Relaxed structures from a DFT study of these cases:
- C on O's site with added H near the interface of amorphous HfO2 on amorphous InGaZnO4
- C on O's site near the interface of amorphous HfO2 on amorphous InGaZnO4

They can include metastable forms and reference structures, such as a clean host or a free molecule. Learned potentials proposed many of the starting structures, and made any amorphous part.

A periodic cell (CGa20Hf40In20O159Zn20, charge +2), relaxed in r2SCAN:
260
Lattice="11 0 0 0 11 0 0 0 26.3517" pbc="T T T"
C 0.072 5.129 0.001
O 6.007 8.325 0.022
O 7.867 0.945 0.104
Ga 2.056 5.42 0.131
In 1.769 9.226 0.161
O 5.183 0.014 0.439
O 4.005 5.649 0.422
O 3.46 8.221 0.786
In 9.554 2.255 0.94
O 0.46 7.642 0.95
Zn 5.236 1.924 1.026
Zn 6.998 7.504 1.492
O 8.94 7.193 1.593
O 7.536 9.637 1.599
In 1.832 0.984 1.836
O 6.98 5.39 1.779
In 4.855 9.545 1.843
In 9.65 9.707 1.824
O 0.731 10.165 1.777
O 0.545 2.583 1.95
Zn 7.258 0.533 2.059
O 1.901 5.404 2.111
O 3.626 2.124 2.151
O 6.626 2.348 2.37
In 3.659 6.631 2.47
Ga 0.69 6.799 2.55
O 9.217 0.817 2.648
O 9.163 3.75 2.624
Ga 8.687 5.568 2.6
Zn 2.861 3.733 2.805
O 5.442 7.736 2.804
O 3.202 10.458 2.796
Zn 6.069 4.061 2.94
O 1.949 7.87 3.263
O 5.819 10.839 3.414
O 4.43 4.794 3.477
In 0.104 3.795 3.618
O 10.396 6.005 3.579
Ga 1.664 9.662 3.597
Zn 4.205 0.954 3.696
Zn 8.152 2.423 3.859
O 10.209 9.277 3.852
O 1.215 0.539 4.084
O 7.854 6.035 4.396
O 1.93 3.961 4.542
In 10.191 0.393 4.61
In 9.229 7.681 4.723
In 5.814 7.306 4.812
Ga 6.848 10.417 4.848
O 3.699 6.807 4.891
O 6.769 3.348 4.958
O 7.364 8.691 5.002
O 10.189 2.656 5.126
O 8.167 0.719 5.224
O 3.74 1.781 5.368
In 3.614 4.756 5.497
O 2.127 9.461 5.46
Ga 7.344 4.854 5.818
In 2.044 0.632 6.098
Zn 5.424 2.186 6.075
Ga 3.026 7.997 6.097
O 5.763 5.713 6.219
O 5.968 0.11 6.32
O 10.972 10.735 6.49
O 9.991 7.554 6.607
O 4.803 8.461 6.659
Ga 10.657 3.071 6.877
Zn 0.485 8.828 6.878
Ga 7.746 0.997 7.098
O 8.388 4.91 7.332
O 0.122 4.764 7.423
O 1.883 7.417 7.386
O 3.369 4.53 7.525
Ga 4.892 10.134 7.466
O 1.021 1.94 7.569
O 9.219 2.188 7.73
O 6.489 2.293 7.664
Ga 9.818 6.081 7.652
Zn 5.595 6.95 7.739
O 3.164 10.728 7.711
O 8.475 10.599 8.042
Zn 1.794 5.596 8.095
In 10.408 0.413 8.438
O 7.232 7.271 8.69
O 0.621 9.544 8.849
In 7.826 3.485 8.908
O 5.776 10.421 9.021
Zn 2.015 2.276 9.164
O 4.533 6.439 9.246
Ga 4.236 4.529 9.26
In 7.582 9.201 9.261
Ga 2.405 10.011 9.274
Zn 5.503 1.394 9.439
O 10.294 6.676 9.368
O 3.938 2.679 9.524
O 6.123 4.481 9.992
O 3.671 8.904 9.987
O 2.414 5.394 10.081
Ga 10.916 8.352 10.106
O 7.189 1.963 10.245
O 2.153 0.481 10.286
O 10.101 0.935 10.401
Ga 3.167 7.142 10.533
O 9.029 3.982 10.578
In 6.343 6.604 10.563
O 9.284 9.044 10.605
Ga 9.637 5.703 10.809
O 1.347 2.763 10.94
O 1.421 7.911 11.084
O 6.499 8.782 11.086
Ga 4.93 9.841 11.116
O 5.06 0.671 11.293
In 8.314 0.66 11.355
Zn 0.648 0.61 11.568
In 3.393 1.844 11.575
Ga 1.711 4.415 11.629
O 8.184 6.442 11.632
Zn 6.772 3.35 11.687
O 0.012 5.214 11.917
O 4.548 6.746 11.867
O 3.503 3.928 12.119
In 9.865 3.233 12.45
In 8.586 8.453 12.559
O 0.277 9.944 12.563
O 4.23 9.414 12.787
O 7.924 2.175 12.875
Ga 4.465 5.232 12.884
Ga 1.061 8.325 12.976
O 8.085 10.513 13.024
O 6.191 4.534 13.14
O 10.774 1.554 13.192
O 2.644 1.013 13.325
O 10.394 7.475 13.355
O 2.014 6.687 13.462
Zn 5.518 8.255 13.494
O 1.183 3.911 13.591
Zn 7.763 5.799 13.716
O 7.217 7.631 13.847
Zn 10.257 10.721 13.947
O 9.384 4.605 13.987
Hf 0.228 5.715 14.132
Zn 3.276 10.319 14.155
Hf 1.427 2.118 14.464
Hf 7.418 0.978 14.62
O 4.256 5.514 14.713
O 1.846 8.854 14.745
O 5.65 2.26 15.057
Hf 2.985 7.125 15.277
O 4.7 8.213 15.322
Hf 5.675 4.238 15.381
O 8.962 10.893 15.395
O 0.658 0.321 15.521
O 8.423 2.37 15.718
O 7.337 5.221 15.688
O 6.084 10.839 15.719
O 2.874 2.617 15.845
O 0.089 2.808 15.934
O 1.65 5.64 15.857
O 10.199 6.022 15.914
O 3.347 10.729 16.064
Hf 9.181 4.279 16.199
Hf 4.51 1.27 16.508
Hf 9.992 1.171 16.577
Hf 1.291 9.738 16.701
Hf 5.821 9.054 16.763
O 7.497 8.062 16.912
O 2.389 7.858 17.144
O 10.789 8.271 17.135
O 5.373 4.285 17.322
Hf 0.584 6.422 17.45
Hf 1.75 3.375 17.466
O 10.867 4.348 17.667
O 10.45 10.615 17.829
O 5.07 7.407 17.911
O 5.828 1.471 18.04
O 8.294 4.617 17.971
Hf 6.719 6.104 18.12
Hf 9.014 8.78 18.111
O 9.308 1.992 18.314
O 3.449 2.288 18.262
O 2.219 10.269 18.352
O 5.08 9.916 18.526
O 2.087 5.15 18.59
O 7.922 10.419 18.555
O 1.005 2.009 18.656
Hf 3.527 8.498 18.995
Hf 5.197 3.221 19.123
O 8.088 7.199 19.178
Hf 9.806 3.783 19.313
O 10.559 6.13 19.33
Hf 9.634 0.432 19.647
Hf 6.282 0.237 19.734
Hf 2.516 0.859 19.657
O 5.813 5.29 19.689
O 1.641 7.776 19.68
O 9.928 8.974 19.974
O 6.795 2.5 20.182
O 4.523 1.256 20.376
Hf 1.343 5.778 20.387
O 8.592 4.777 20.542
O 0.498 0.199 20.604
O 2.987 9.92 20.594
O 4.242 7.593 20.678
O 9.682 2.2 20.788
O 4.124 3.823 20.764
O 0.386 4.056 20.794
O 8.069 0.172 20.928
Hf 9.191 6.707 20.873
Hf 0.771 9.159 20.975
O 2.241 2.003 21.391
Hf 4.608 5.692 21.55
O 5.956 9.904 21.468
Hf 7.468 3.555 21.734
O 0.085 7.082 21.726
Hf 0.36 2.255 21.906
O 7.845 7.829 21.871
O 2.49 5.997 22.03
Hf 4.141 9.206 22.225
Hf 4.12 2.271 22.261
O 6.425 5.208 22.295
Hf 7.886 9.787 22.399
O 2.011 8.773 22.582
O 10.056 9.638 22.584
O 3.992 0.173 22.834
O 8.847 5.65 22.834
O 6.132 2.404 22.92
O 4.091 4.274 23.169
O 5.038 7.356 23.194
O 8.647 2.938 23.264
Hf 1.386 7.086 23.398
O 0.686 0.867 23.494
O 0.332 3.419 23.623
Hf 7.16 6.724 23.556
O 8.52 0.146 24.02
O 7.373 8.723 24.156
O 3.368 2.097 24.288
Hf 9.592 4.487 24.288
Hf 10.44 10.505 24.351
O 6.117 0.21 24.524
O 10.885 6.175 24.47
Hf 7.353 1.895 24.587
O 3.842 9.212 24.574
Hf 4.107 0.186 24.855
O 2.64 6.492 24.873
O 0.523 8.717 24.874
O 5.795 5.701 24.993
Hf 1.28 2.205 25.055
Hf 4.276 4.095 25.086
O 8.367 6.194 25.264
Hf 4.481 7.357 25.357
O 5.716 2.872 25.738
O 8.377 3.473 25.718
Hf 7.235 9.987 25.801
O 10.717 1.163 25.858
O 2.481 3.65 25.968
Hf 9.992 7.288 25.969
O 9.321 9.356 26.013
O 2.325 0.375 26.073
O 10.899 3.879 26.06
Zn 7.091 4.864 26.279

A periodic cell (CGa20Hf40In20O159Zn20, charge +2), relaxed in r2SCAN:
260
Lattice="11 0 0 0 11 0 0 0 26.3517" pbc="T T T"
O 7.791 0.989 0.054
O 6.03 8.347 0.122
C 10.922 5.107 0.214
In 1.729 9.214 0.246
O 5.167 0.014 0.432
O 4.185 5.602 0.516
O 3.416 8.168 0.736
In 9.34 2.272 0.886
Zn 5.287 1.953 0.967
Ga 1.596 4.411 1.032
O 0.167 7.738 1.111
Zn 6.989 7.512 1.601
O 7.641 9.727 1.555
In 1.885 1.029 1.795
O 7.047 5.395 1.795
In 4.824 9.491 1.786
In 9.701 9.501 1.825
O 0.7 10.261 1.764
O 0.939 2.899 2.022
Zn 7.29 0.54 2.107
O 3.728 2.07 2.203
O 6.729 2.406 2.271
O 8.776 7.41 2.344
In 3.707 6.493 2.399
O 1.902 5.42 2.525
O 9.31 3.801 2.581
O 9.233 0.989 2.68
Ga 0.688 6.863 2.651
O 3.182 10.429 2.733
Ga 8.67 5.556 2.765
O 5.391 7.716 2.832
Zn 6.07 4.056 2.934
O 1.982 7.962 3.192
O 5.886 10.754 3.391
Zn 3.134 3.228 3.573
O 4.467 4.729 3.645
Ga 1.613 9.715 3.595
Zn 4.272 0.758 3.679
O 10.462 5.989 3.723
Zn 8.262 2.483 3.843
In 0.219 3.928 3.765
O 10.329 9.358 3.899
O 1.242 0.648 4.045
O 7.817 5.971 4.503
In 10.213 0.445 4.592
In 9.197 7.722 4.623
In 5.809 7.29 4.829
O 1.95 3.889 4.922
O 3.682 6.882 4.905
Ga 6.878 10.404 4.879
O 6.827 3.304 4.956
O 10.192 2.721 5.135
O 7.347 8.674 5.058
O 3.774 1.774 5.243
O 8.195 0.693 5.251
O 2.153 9.555 5.434
In 3.626 4.947 5.679
Ga 7.299 4.812 5.882
Zn 5.464 2.177 6.005
In 2.043 0.691 6.091
Ga 3.015 8.09 6.098
O 5.943 0.138 6.294
O 5.718 5.706 6.286
O 10.995 10.791 6.482
O 9.942 7.595 6.552
O 4.793 8.493 6.694
Ga 10.675 3.125 6.895
Zn 0.427 8.86 6.86
Ga 7.771 1.039 7.099
O 0.087 4.828 7.445
O 8.35 4.937 7.383
O 1.851 7.465 7.352
Ga 4.892 10.175 7.472
O 1.029 1.985 7.579
O 6.487 2.321 7.644
Ga 9.768 6.146 7.632
O 9.23 2.226 7.731
O 3.31 4.575 7.655
O 3.167 10.787 7.707
Zn 5.588 7.004 7.778
O 8.483 10.638 8.055
Zn 1.737 5.67 8.166
In 10.421 0.457 8.437
O 7.245 7.299 8.698
O 0.615 9.579 8.84
In 7.821 3.506 8.924
O 5.782 10.458 9.021
Zn 2.02 2.333 9.173
Ga 4.218 4.572 9.342
O 4.544 6.485 9.297
In 7.584 9.233 9.262
Ga 2.399 10.053 9.263
Zn 5.501 1.429 9.44
O 10.295 6.722 9.356
O 3.944 2.705 9.555
O 6.115 4.505 10.038
O 3.664 8.947 9.986
O 2.414 5.452 10.139
Ga 10.912 8.396 10.107
O 7.192 1.979 10.239
O 2.142 0.517 10.282
O 10.108 0.97 10.402
O 9.035 4.01 10.578
In 6.357 6.632 10.582
Ga 3.175 7.194 10.577
O 9.279 9.082 10.612
Ga 9.645 5.732 10.796
O 1.349 2.807 10.948
O 1.415 7.951 11.089
O 6.495 8.808 11.082
Ga 4.932 9.876 11.113
O 5.064 0.702 11.301
In 8.322 0.675 11.348
Zn 0.648 0.619 11.572
In 3.388 1.865 11.58
O 8.199 6.471 11.634
Zn 6.767 3.361 11.699
Ga 1.711 4.45 11.666
O 0 5.24 11.927
O 4.562 6.779 11.909
O 3.512 3.949 12.127
In 9.862 3.251 12.441
In 8.584 8.471 12.566
O 0.26 9.952 12.558
O 4.223 9.433 12.773
O 7.919 2.186 12.867
Ga 4.479 5.245 12.897
Ga 1.05 8.333 12.978
O 8.065 10.526 13.012
O 10.755 1.561 13.185
O 6.204 4.55 13.16
O 2.619 1.012 13.31
O 2.006 6.68 13.442
O 10.384 7.494 13.38
Zn 5.503 8.252 13.47
O 1.167 3.917 13.593
Zn 7.766 5.818 13.747
O 7.21 7.644 13.848
Zn 10.248 10.723 13.946
O 9.372 4.606 13.996
Hf 0.208 5.727 14.139
Zn 3.261 10.32 14.14
Hf 1.404 2.115 14.455
Hf 7.403 0.97 14.604
O 4.249 5.496 14.727
O 1.842 8.847 14.731
O 5.636 2.248 15.034
Hf 2.983 7.114 15.259
O 4.699 8.2 15.304
Hf 5.675 4.223 15.382
O 8.942 10.876 15.384
O 0.643 0.305 15.513
O 8.406 2.356 15.713
O 7.33 5.22 15.725
O 6.07 10.819 15.696
O 2.853 2.599 15.833
O 1.631 5.645 15.832
O 0.067 2.783 15.928
O 10.182 6.008 15.928
O 3.324 10.714 16.048
Hf 9.182 4.254 16.206
Hf 4.497 1.248 16.481
Hf 9.974 1.143 16.57
Hf 5.838 9.025 16.74
Hf 1.295 9.722 16.69
O 7.518 8.044 16.902
O 2.401 7.839 17.124
O 10.801 8.248 17.134
O 5.354 4.245 17.316
Hf 0.592 6.399 17.445
Hf 1.736 3.327 17.465
O 10.867 4.321 17.658
O 10.45 10.587 17.827
O 5.089 7.369 17.885
O 5.81 1.43 18.007
O 8.299 4.582 17.987
Hf 6.738 6.071 18.111
Hf 9.025 8.742 18.116
O 3.435 2.246 18.245
O 9.311 1.975 18.303
O 2.224 10.236 18.342
O 5.092 9.879 18.503
O 2.097 5.104 18.559
O 7.94 10.386 18.557
O 0.997 1.962 18.664
Hf 3.549 8.46 18.969
Hf 5.178 3.175 19.102
O 8.099 7.16 19.17
Hf 9.806 3.779 19.316
O 10.567 6.082 19.327
Hf 9.639 0.415 19.631
O 1.662 7.724 19.645
Hf 6.284 0.217 19.714
Hf 2.523 0.816 19.651
O 5.849 5.232 19.689
O 9.956 8.868 19.989
O 6.807 2.443 20.102
O 4.516 1.225 20.353
Hf 1.356 5.723 20.361
O 0.474 0.14 20.624
O 8.633 4.775 20.59
O 4.263 7.559 20.641
O 2.973 9.873 20.585
O 9.669 2.181 20.77
O 4.148 3.786 20.767
O 0.407 4.003 20.788
O 8.084 0.145 20.92
Hf 9.23 6.743 20.889
Hf 0.82 9.077 20.97
O 2.229 1.958 21.376
O 5.948 9.906 21.434
Hf 4.651 5.67 21.54
Hf 7.428 3.523 21.652
O 0.165 7.034 21.716
O 7.82 7.848 21.837
Hf 0.347 2.199 21.873
O 2.548 5.905 21.962
Hf 4.16 9.171 22.216
Hf 4.095 2.265 22.274
O 6.467 5.181 22.3
Hf 7.835 9.788 22.396
O 2.062 8.69 22.581
O 10.011 9.533 22.637
O 3.989 0.141 22.82
O 6.116 2.337 22.825
O 8.899 5.769 22.854
O 5.079 7.35 23.114
O 8.59 2.965 23.209
O 4.138 4.236 23.19
Hf 1.55 6.957 23.398
O 0.621 0.788 23.491
Hf 7.153 6.749 23.538
O 0.285 3.347 23.611
O 8.505 0.158 24.01
O 7.285 8.74 24.149
O 3.24 2.045 24.235
Hf 9.567 4.464 24.213
Hf 10.379 10.422 24.34
O 0.016 6.093 24.42
O 6.09 0.218 24.51
Hf 7.253 1.93 24.535
O 3.893 9.187 24.558
O 2.916 6.277 24.695
Hf 4.084 0.168 24.835
O 0.601 8.643 24.9
Hf 1.24 2.093 24.99
O 5.838 5.766 24.974
Hf 4.116 4.274 25.146
O 8.434 6.259 25.296
Hf 4.489 7.349 25.384
O 8.276 3.503 25.649
O 5.593 2.937 25.657
Hf 10.129 7.255 25.779
Hf 7.233 10.003 25.803
O 9.316 9.289 25.934
O 10.701 1.213 25.965
O 10.68 3.968 26.001
O 2.3 0.33 26.061
O 2.408 3.502 26.053
Zn 7.032 4.905 26.282

A periodic cell (CGa20Hf40In20O159Zn20, charge +2), relaxed in r2SCAN:
260
Lattice="11 0 0 0 11 0 0 0 26.3517" pbc="T T T"
In 1.905 9.338 -0.001
O 7.813 0.95 0.085
O 4.223 5.647 0.429
O 5.091 0.058 0.496
O 3.38 8.117 0.777
In 9.494 2.308 0.864
Ga 1.193 4.144 0.862
O 10.335 6.645 0.89
Zn 5.134 1.991 1.016
Zn 7.026 7.321 1.267
C 9.067 6.971 1.573
O 7.534 9.69 1.554
O 0.766 10.092 1.664
O 6.85 5.224 1.758
In 4.858 9.44 1.792
In 1.867 0.931 1.862
In 9.673 9.959 1.887
Zn 7.147 0.541 2.013
O 0.722 2.727 2.035
O 1.577 5.39 2.084
O 3.635 2.018 2.283
In 3.515 6.457 2.279
O 6.548 2.326 2.397
O 9.519 7.935 2.499
O 9.239 0.927 2.613
Ga 0.392 6.781 2.554
O 5.452 7.592 2.624
O 9.195 3.677 2.683
Ga 8.51 5.4 2.67
O 3.164 10.292 2.797
Zn 5.891 4.029 2.966
O 1.75 7.833 3.015
O 5.849 10.694 3.427
O 4.263 4.759 3.556
Ga 1.504 9.596 3.589
Zn 4.217 0.66 3.723
Zn 3.052 3.148 3.665
Zn 8.075 2.422 3.814
In 0.142 3.927 3.779
O 10.435 5.928 3.887
O 1.278 0.676 4.031
O 10.484 9.537 4.067
O 7.78 6.054 4.379
In 5.853 7.347 4.641
In 10.257 0.561 4.675
In 9.315 7.764 4.665
O 3.694 7.017 4.772
O 6.725 3.398 4.944
O 1.901 4.015 4.888
Ga 6.909 10.429 4.877
O 7.419 8.704 4.995
O 8.186 0.79 5.209
O 10.247 2.708 5.205
O 3.757 1.774 5.251
O 2.1 9.519 5.423
In 3.593 5.088 5.604
Ga 7.291 4.913 5.81
Zn 5.431 2.233 6.026
In 2.05 0.687 6.096
Ga 3.076 8.133 6.089
O 5.712 5.824 6.177
O 5.986 0.184 6.295
O 0.043 10.859 6.546
O 9.975 7.657 6.609
O 4.838 8.555 6.649
Zn 0.492 8.9 6.845
Ga 10.713 3.158 6.941
Ga 7.776 1.087 7.095
O 8.351 4.987 7.314
O 1.925 7.465 7.336
O 0.094 4.86 7.496
Ga 4.929 10.213 7.465
O 1.072 2.031 7.604
O 6.493 2.365 7.638
O 3.366 4.608 7.58
Ga 9.774 6.18 7.644
Zn 5.629 7.057 7.712
O 3.188 10.783 7.69
O 9.243 2.266 7.754
O 8.506 10.677 8.026
Zn 1.776 5.677 8.139
In 10.439 0.493 8.469
O 7.276 7.334 8.665
O 0.651 9.593 8.846
In 7.832 3.556 8.896
O 5.815 10.494 9.014
Zn 2.054 2.357 9.188
O 4.574 6.526 9.238
In 7.618 9.265 9.24
Ga 4.257 4.607 9.279
Ga 2.43 10.073 9.263
Zn 5.524 1.46 9.44
O 10.297 6.748 9.37
O 3.972 2.746 9.546
O 6.144 4.545 9.992
O 3.695 8.975 9.993
O 2.462 5.454 10.108
Ga 10.939 8.412 10.105
O 7.216 2.016 10.228
O 2.179 0.539 10.285
O 10.125 0.999 10.431
In 6.378 6.667 10.542
Ga 3.208 7.208 10.538
O 9.037 4.033 10.578
O 9.307 9.117 10.603
Ga 9.664 5.749 10.804
O 1.367 2.82 10.959
O 1.447 7.948 11.076
O 6.529 8.832 11.063
Ga 4.963 9.891 11.124
O 5.093 0.72 11.297
In 8.319 0.692 11.345
Zn 0.685 0.63 11.577
In 3.424 1.888 11.587
Ga 1.746 4.47 11.649
O 8.209 6.493 11.624
Zn 6.824 3.393 11.68
O 0.034 5.249 11.912
O 4.588 6.792 11.869
O 3.526 3.963 12.145
In 9.911 3.244 12.417
In 8.604 8.488 12.551
O 0.305 9.954 12.55
O 4.274 9.45 12.793
O 7.959 2.198 12.864
Ga 4.506 5.273 12.874
Ga 1.085 8.331 12.967
O 8.058 10.534 13.004
O 6.225 4.56 13.132
O 10.796 1.562 13.195
O 2.656 1.021 13.314
O 2.036 6.689 13.441
O 10.411 7.501 13.359
Zn 5.549 8.285 13.507
O 1.185 3.923 13.592
Zn 7.788 5.824 13.72
O 7.248 7.657 13.853
O 9.398 4.607 13.97
Zn 10.31 10.722 13.951
Hf 0.232 5.73 14.124
Zn 3.288 10.331 14.153
Hf 1.442 2.129 14.456
Hf 7.437 0.959 14.595
O 4.279 5.516 14.709
O 1.871 8.851 14.74
O 5.668 2.234 15.014
Hf 3.005 7.118 15.267
O 4.721 8.209 15.329
Hf 5.689 4.215 15.352
O 8.989 10.872 15.366
O 0.688 0.301 15.518
O 8.443 2.346 15.707
O 7.344 5.21 15.689
O 6.12 10.814 15.72
O 2.89 2.615 15.839
O 1.649 5.648 15.822
O 0.106 2.777 15.933
O 10.197 6.005 15.91
O 3.376 10.728 16.061
Hf 9.192 4.253 16.175
Hf 4.54 1.26 16.489
Hf 10.011 1.137 16.565
Hf 1.311 9.71 16.704
Hf 5.848 9.033 16.773
O 7.51 8.009 16.931
O 2.406 7.828 17.139
O 10.806 8.241 17.133
O 5.38 4.192 17.286
Hf 0.592 6.388 17.429
Hf 1.763 3.324 17.473
O 10.874 4.311 17.657
O 10.482 10.578 17.82
O 5.08 7.363 17.905
O 5.863 1.407 18.03
O 8.297 4.575 17.95
Hf 6.744 6.077 18.097
Hf 9.039 8.715 18.139
O 3.477 2.226 18.247
O 9.325 1.943 18.305
O 2.27 10.21 18.346
O 1.03 1.94 18.648
O 2.095 5.12 18.557
O 5.115 9.857 18.556
O 7.958 10.363 18.563
Hf 3.548 8.441 19.006
Hf 5.243 3.141 19.092
O 8.072 7.153 19.204
Hf 9.787 3.744 19.287
O 10.538 6.113 19.308
Hf 9.682 0.382 19.633
Hf 2.552 0.796 19.646
O 5.802 5.215 19.64
Hf 6.314 0.182 19.747
O 1.665 7.737 19.689
O 9.963 8.908 19.988
O 6.835 2.438 20.193
Hf 1.322 5.743 20.347
O 4.55 1.184 20.37
O 8.586 4.737 20.526
O 0.52 0.134 20.6
O 2.99 9.863 20.614
O 4.118 3.729 20.702
O 0.393 3.996 20.716
O 4.283 7.536 20.713
O 9.671 2.159 20.784
O 8.142 0.073 20.944
Hf 9.193 6.664 20.908
Hf 0.795 9.088 21.032
O 2.264 1.941 21.368
Hf 4.599 5.548 21.446
O 5.997 9.893 21.475
Hf 7.516 3.509 21.748
O 0.112 7.005 21.728
Hf 0.381 2.235 21.85
O 2.508 5.874 21.946
O 7.834 7.803 21.9
O 6.416 5.174 22.246
Hf 4.178 9.173 22.223
Hf 4.122 2.231 22.271
Hf 7.928 9.751 22.404
O 2.065 8.625 22.62
O 10.093 9.589 22.593
O 8.87 5.595 22.822
O 4.026 0.115 22.87
O 6.146 2.324 22.894
O 4.134 4.211 23.12
O 8.648 2.905 23.312
O 5.231 7.652 23.348
Hf 1.457 6.903 23.416
O 0.666 0.837 23.457
O 0.374 3.412 23.533
Hf 7.152 6.615 23.564
O 8.504 0.109 24.01
O 3.271 2.082 24.234
Hf 9.655 4.442 24.383
O 7.978 8.457 24.382
Hf 10.43 10.522 24.362
O 6.129 0.055 24.534
O 10.876 6.187 24.512
Hf 7.3 1.872 24.579
O 2.899 6.236 24.618
O 3.615 9.266 24.807
Hf 4.109 0.221 24.891
O 5.784 5.688 24.903
O 0.502 8.682 24.929
Hf 1.211 2.164 24.981
Hf 4.074 4.272 25.098
O 8.359 5.971 25.243
Hf 4.448 7.329 25.399
Hf 9.671 7.526 25.509
O 5.577 2.925 25.702
O 8.3 3.398 25.723
Hf 7.334 9.964 25.83
O 10.701 1.092 25.853
O 2.311 0.47 26.091
O 2.445 3.501 26.088
O 10.828 3.737 26.059
O 9.448 9.555 26.107
Zn 6.874 4.668 26.264
O 6.019 8.368 26.293
